When the reaction SiHCl3(g) → SiCl3* + H* (dissociative adsorption; SiCl3 goes to the Si rest atom and H to the Si adatom) at an adatom and the nearest rest atom (bare Si and bare Si) on clean Si(111)-2×2 with adatoms (1.54 nm² cell) is calculated with r²SCAN+rVV10 (remark: not checked against measurements), the adsorption energy before reaction (negative if bound) is -0.43 eV and the reaction energy (from the separated reactants to the product) is -2.17 eV.

When the etch step (*O)3Si(SH) + HCl(g) → (*O)2SiCl(SH) + *OH (HCl breaking the Si-O back bond) on α-cristobalite SiO2(101) with 4.9 single silanols per nm² (1.63 nm² cell) is calculated with RPBE//r²SCAN+rVV10 (remark: not checked against measurements), the adsorption energy before reaction (negative if bound) is -0.14 eV, the reaction energy (from the separated reactants to the product) is 1.32 eV and the reaction energy (from the separated reactants to the product, at the best site found) is 0.51 eV.